Simulation summary

| Compound | Symmetry | System | Method | Remark | Result | lab value |
|---|---|---|---|---|---|---|
| FePd3 | P63/mmc | - | PBEsol | - | near-Fermi-level density of states (DOS, window half-width ≈ 0.4 eV) 0.876 states/eV per atom; spin polarization ratio near the Fermi energy -41.95 %; largest on-site spin moment 3.287 Bohr magnetons | FePd3 (Pm-3m): ordered moment 3 μB (for Fe, atomically ordered, neutron diffraction) |
| HfOZr | P2/m | - | optB88-vdW | - | near-Fermi-level density of states (DOS, window half-width ≈ 0.4 eV) 0.454 states/eV per atom | - |
| AgBiLa2 | P4/mmm | - | optB88-vdW | - | near-Fermi-level density of states (DOS, window half-width ≈ 0.4 eV) 0.838 states/eV per atom | - |
| Co2GaHf | P4/mmm | - | HSE06 | doubtful: the average over energy may be far from the value at the Fermi level itself, and can even change the other way | near-Fermi-level density of states (DOS, window half-width ≈ 0.4 eV) 0.338 states/eV per atom | - |
| Au6In2Sn | C2/m | v_Au^0 (next to 5 Au, 4 In and 1 Sn), 27-site supercell | BEEF-vdW | - | near-Fermi-level density of states (DOS, window half-width ≈ 0.4 eV) 0.330 states/eV per atom | - |
| Co3Ga2Zn | P4/mmm | - | r²SCAN | - | near-Fermi-level density of states (DOS, window half-width ≈ 0.4 eV) 0.445 states/eV per atom | - |
| Al9Hf2Sc | P4/mmm | - | mBEEF | - | near-Fermi-level density of states (DOS, window half-width ≈ 0.4 eV) 0.354 states/eV per atom | - |
| CoMo5Ta6 | Immm | - | LDA | - | near-Fermi-level density of states (DOS, window half-width ≈ 0.4 eV) 0.644 states/eV per atom | - |
| Sr4Zn | I4/mmm | - | r²SCAN | - | near-Fermi-level density of states (DOS, window half-width ≈ 0.4 eV) 1.036 states/eV per atom; Hill shear modulus 10.20 GPa; Hill Young's modulus EH 25.21 GPa; elastic constant C11 35.65 GPa; elastic constant C12 1.69 GPa; elastic constant C13 9.87 GPa | - |
| Pd4Rh | R-3m | N_i^0, 35-site supercell | HSE06 | - | near-Fermi-level density of states (DOS, window half-width ≈ 0.4 eV) 1.163 states/eV per atom | - |
| OP4Sc5 | I4 | La_Sc (13-fold site), 1 out of 15 | SOGGA11 | - | near-Fermi-level density of states (DOS, window half-width ≈ 0.4 eV) 0.235 states/eV per atom | - |
| CaPt7Si2Sr2 | C2/m | Ba_Sr, 1 out of 6 | PBEsol | - | near-Fermi-level density of states (DOS, window half-width ≈ 0.4 eV) 0.356 states/eV per atom | - |